Simulation summary

r²SCAN gives polar orthorhombic (Pca21) ZrO2 with Y on 6.25% of the cation sites, Ce on 3.12% of the cation sites and compensating vacancies on 1.56% of the O sites (stress-free, one quasi-random Zr29Y2CeO63 cell, lowest unconstrained path found for polarization reversal in 32 formula units) (remark: not checked against measurements) a switching barrier of 26.7 meV per formula unit.
GGA-PBEsol predicts that orthorhombic Pca2_1 ZrO2 with Gd and Si on 12.5% and 6.25% of the cation sites and compensating V_O on 3.12% of the O sites (zero external stress, single Zr26Gd4Si2O62 SQS cell, lowest-lying free (unconstrained) switching path found, 32-f.u. cell) (remark: not checked against measurements; the polar phase is strongly distorted; may be too low) has a switching barrier of 68.3 meV per formula unit.
GGA-PBEsol gives In-doped wurtzite AlN with In on 8.33% of cation sites (0 GPa, one Al44In4N48 quasirandom supercell, spatially uniform +P to −P switching through P6_3/mmc) (remark: not checked against measurements) a switching barrier of 233.7 meV per formula unit, an energy of the reversed state relative to the start, with the dopants left in place of 0.0 meV per formula unit and a spontaneous polarization (half the charge switched along c) of 131.7 μC/cm².
LDA predicts that Lu-doped wurtzite AlN with Lu on 33.3% of cation sites ((0001) epitaxial film, -1% biaxial strain, alloy modeled by one Al32Lu16N48 SQS, polarization reversal of 48 formula units along the lowest path found without constraints) (remark: not checked against measurements) has a switching barrier of 56.6 meV per formula unit.
HSE06 on r2SCAN+rVV10 geometries gives polar orthorhombic (Pca21) Hf0.5Zr0.5O2 with Ce on 6.25% of the cation sites ((001) film, 0% biaxial strain, Hf15Zr15Ce2O64 SQS cell, homogeneous polarization switching with polar and spacer layers interchanged) (remark: not checked against measurements) a switching barrier of 50.6 meV per formula unit.
r2SCAN+rVV10 predicts that polar orthorhombic (Pca21) ZrO2 with Ce on 6.25% of the cation sites ((111) film at +2% biaxial strain, one quasi-random Zr30Ce2O64 cell, uniform polarization reversal through the tetragonal structure) (remark: not checked against measurements; the tetragonal structure is distorted) has a switching barrier of 21.8 meV per formula unit, an energy of the reversed state relative to the start, with the dopants left in place of -2.4 meV per formula unit, a spontaneous polarization (half the charge switched along c) of 44.8 μC/cm² and a spontaneous polarization (normal to the film) of 25.5 μC/cm².
r2SCAN+rVV10 predicts that hexagonal wurtzite AlN with a cation-site Zn fraction of 2.08% and an anion-site O fraction of 2.08% (0 GPa, one Al47ZnN47O quasirandom supercell, spatially uniform +P to −P switching through P6_3/mmc) (remark: not checked against measurements) has a switching barrier of 225.8 meV per formula unit and an energy of the reversed state relative to the start, with the dopants left in place of 0.0 meV per formula unit.
GGA-PBEsol predicts that HfO2 in space group Pca2₁ (No. 29) (+1% biaxially strained (101) film, homogeneous polarization reversal by polar/spacer layer interchange) (remark: not checked against measurements) has a switching barrier of 76.8 meV per formula unit and a spontaneous polarization (half the charge switched along c) of 52.1 μC/cm².
HSE06 on r2SCAN+rVV10 geometries predicts that AlN (wurtzite), Mg content 25% and Si content 25% of cation sites (zero external stress, single Al24Mg12Si12N48 SQS cell, lowest-lying free (unconstrained) switching path found, 48-f.u. cell) (remark: not checked against measurements) has a switching barrier of 92.0 meV per formula unit.
GGA-PBEsol predicts that polar orthorhombic (Pca21) Hf0.5Zr0.5O2 with Ge on 6.25% of the cation sites ((111) film, +1% biaxial strain, Hf15Zr15Ge2O64 SQS cell, homogeneous polarization switching with polar and spacer layers interchanged) (remark: not checked against measurements; another path to the same state is lower) has a switching barrier of 46.2 meV per formula unit.
HSE06 on r2SCAN+rVV10 geometries gives polar orthorhombic (Pca21) ZrO2 with Gd on 6.25% of the cation sites and compensating vacancies on 1.56% of the O sites ((111) film, -1% biaxial strain, Zr30Gd2O63 SQS cell, homogeneous polarization switching with polar and spacer layers interchanged) (remark: not checked against measurements) a switching barrier of 20.8 meV per formula unit.
r²SCAN predicts that polar orthorhombic (Pca21) Hf0.5Zr0.5O2 with Sc on 6.25% of the cation sites, compensating vacancies on 1.56% of the O sites and uncompensated vacancies on 1.56% of the O sites (stress-free, one quasi-random Hf15Zr15Sc2O62 cell, lowest unconstrained path found for polarization reversal in 32 formula units) (remark: not checked against measurements; its saddle is one of uniform reversal; a path that begins at a vacancy wasn't tried) has a switching barrier of 37.0 meV per formula unit.
LDA predicts that wurtzite Al0.75Sc0.25N with B on 8.33% of the cation sites ((0001) film at +1% biaxial strain, one quasi-random Al32Sc12B4N48 cell, uniform polarization reversal through the layered hexagonal structure) (remark: not checked against measurements) has a switching barrier of 132.4 meV per formula unit and an energy of the reversed state relative to the start, with the dopants left in place of 4.7 meV per formula unit.
HSE06 on r2SCAN+rVV10 geometries gives Sc-doped wurtzite GaN with Sc on 41.7% of cation sites ((0001) film, -1% biaxial strain, Ga28Sc20N48 SQS cell, homogeneous polarization switching via the h-BN-like structure) (remark: not checked against measurements) a switching barrier of 329.0 meV per formula unit.
r²SCAN predicts that Y-doped wurtzite Al0.67Sc0.33N with Y on 12.5% of cation sites (0 GPa, one Al26Sc16Y6N48 quasirandom supercell, spatially uniform +P to −P switching through P6_3/mmc) (remark: not checked against measurements) has a switching barrier of 101.9 meV per formula unit and an energy of the reversed state relative to the start, with the dopants left in place of 8.3 meV per formula unit.
GGA-PBEsol predicts that polar orthorhombic (Pca21) Hf0.5Zr0.5O2 with Ti on 6.25% of the cation sites (biaxially strained (0%) (111) film, single Hf15Zr15Ti2O64 SQS, coherent polarization reversal through the tetragonal structure) (remark: not checked against measurements) has a switching barrier of 55.8 meV per formula unit, an energy of the reversed state relative to the start, with the dopants left in place of 2.1 meV per formula unit and a spontaneous polarization (half the charge switched along c) of 54.4 μC/cm².
LDA gives polar orthorhombic (Pca21) ZrO2 with Ca on 3.12% of the cation sites and compensating vacancies on 1.56% of the O sites (biaxially strained (+1%) (001) film, single Zr31CaO63 SQS, coherent polarization reversal through the tetragonal structure) (remark: not checked against measurements) a switching barrier of 30.9 meV per formula unit, an energy of the reversed state relative to the start, with the dopants left in place of 11.6 meV per formula unit and a spontaneous polarization (half the charge switched along c) of 48.6 μC/cm².
r2SCAN+rVV10 predicts that polar orthorhombic (Pca21) Hf0.5Zr0.5O2 with Fe on 18.8% of the cation sites and compensating vacancies on 4.69% of the O sites (zero external stress, single Hf13Zr13Fe6O61 SQS cell, lowest-lying free (unconstrained) switching path found, 32-f.u. cell) (remark: not checked against measurements; the path passes a structure below both polar states; the saddle is unconfirmed) has a switching barrier of 25.4 meV per formula unit.
r²SCAN gives orthorhombic Pca2_1 HfO2 with La and Al on 6.25% and 6.25% of the cation sites and compensating V_O on 3.12% of the O sites (zero external stress, single Hf28La2Al2O62 SQS cell, lowest-lying free (unconstrained) switching path found, 32-f.u. cell) (remark: not checked against measurements; the polar phase is strongly distorted; the path passes a structure below both polar states) a switching barrier of 9.9 meV per formula unit.
HSE06 on r2SCAN+rVV10 geometries predicts that N-doped Pca2₁ HfO2 with N substituting on 3.12% of the anion sublattice and compensating O vacancies on 1.56% of O sites (zero stress, Hf32O61N2 supercell, lowest-energy unconstrained polarization switching path found for 32 formula units) (remark: not checked against measurements) has a switching barrier of 61.4 meV per formula unit.
r2SCAN+rVV10 predicts that polar orthorhombic (Pca21) HfO2 with Gd on 3.12% of the cation sites and F on 1.56% of the anion sites (stress-free, one quasi-random Hf31GdO63F cell, uniform polarization reversal with oxygen crossing the cation planes, through Pbcm) (remark: not checked against measurements) has a switching barrier of 163.1 meV per formula unit, an energy of the reversed state relative to the start, with the dopants left in place of -0.1 meV per formula unit and a spontaneous polarization (half the charge switched along c) of 66.9 μC/cm².
r2SCAN+rVV10 gives Sc-doped wurtzite GaN with Sc on 33.3% of cation sites ((0001) epitaxial film, +3% biaxial strain, alloy modeled by one Ga32Sc16N48 SQS, polarization reversal of 48 formula units along the lowest path found without constraints) (remark: not checked against measurements) a switching barrier of 63.3 meV per formula unit.
GGA-PBEsol predicts that Mg-doped wurtzite ZnO with Mg on 33.3% of cation sites ((0001) film, +3% biaxial strain, Zn32Mg16O48 SQS cell, homogeneous polarization switching via the h-BN-like structure) (remark: not checked against measurements) has a switching barrier of 64.0 meV per formula unit and an energy of the reversed state relative to the start, with the dopants left in place of -0.1 meV per formula unit.
HSE06 on r2SCAN+rVV10 geometries gives wurtzite GaN with B on 25% of the cation sites (stress-free, one quasi-random Ga36B12N48 cell, uniform polarization reversal through the layered hexagonal structure) (remark: not checked against measurements) a switching barrier of 338.1 meV per formula unit.
LDA gives polar orthorhombic (Pca21) Hf0.5Zr0.5O2 with Bi on 12.5% of the cation sites and compensating vacancies on 3.12% of the O sites (cell relaxed to zero stress, single Hf14Zr14Bi4O62 SQS, all units switched together via the tetragonal structure) (remark: not checked against measurements) a switching barrier of 44.1 meV per formula unit, an energy of the reversed state relative to the start, with the dopants left in place of 28.3 meV per formula unit and a spontaneous polarization (half the charge switched along c) of 43.0 μC/cm².
r2SCAN+rVV10 predicts that wurtzite Zn0.67Mg0.33O doped with Y (4.17% of cation sites), charge-compensated by cation vacancies (2.08% of cation sites) (zero external stress, single Zn29Mg16Y2O48 SQS cell, lowest-lying free (unconstrained) switching path found, 48-f.u. cell) (remark: not checked against measurements) has a switching barrier of 25.3 meV per formula unit.
LDA predicts that wurtzite AlN doped with Zr (12.5% of cation sites), charge-compensated by cation vacancies (4.17% of cation sites) (zero external stress, single Al40Zr6N48 SQS cell, lowest-lying free (unconstrained) switching path found, 48-f.u. cell) (remark: not checked against measurements) has a switching barrier of 68.1 meV per formula unit.
r2SCAN+rVV10 gives polar orthorhombic (Pca21) HfO2 with Si on 6.25% of the cation sites (zero external stress, single Hf30Si2O64 SQS cell, lowest-lying free (unconstrained) switching path found, 32-f.u. cell) (remark: not checked against measurements; the path passes a structure below both polar states) a switching barrier of 11.9 meV per formula unit.
HSE06 on r2SCAN+rVV10 geometries gives hexagonal wurtzite GaN with a cation-site Be fraction of 2.08% and an anion-site O fraction of 2.08% (zero external stress, single Ga47BeN47O SQS cell, lowest-lying free (unconstrained) switching path found, 48-f.u. cell) (remark: not checked against measurements) a switching barrier of 110.1 meV per formula unit.
HSE06 on r2SCAN+rVV10 geometries gives polar orthorhombic (Pca21) HfO2 with Sc on 12.5% of the cation sites and compensating vacancies on 3.12% of the O sites (fully relaxed, one Hf28Sc4O62 SQS, uniform shift-across (SA) switching path through Pbcm, O passing through the cation planes) (remark: not checked against measurements) a switching barrier of 185.7 meV per formula unit.
r²SCAN predicts that polar orthorhombic (Pca21) HfO2 with Fe on 6.25% of the cation sites and compensating vacancies on 1.56% of the O sites (stress-free cell, one SQS of composition Hf30Fe2O63, uniform +P to -P reversal, polar ↔ spacer layers) (remark: not checked against measurements; another path to the same state is lower) has a switching barrier of 58.7 meV per formula unit.
r2SCAN+rVV10 predicts that polar orthorhombic (Pca21) Hf0.25Zr0.75O2 with Ce on 6.25% of the cation sites (stress-free cell, one SQS of composition Zr23Hf7Ce2O64, uniform +P to -P reversal, polar ↔ spacer layers) (remark: not checked against measurements; the band's highest image may be no saddle; another path to the same state is lower) has a switching barrier of 98.1 meV per formula unit.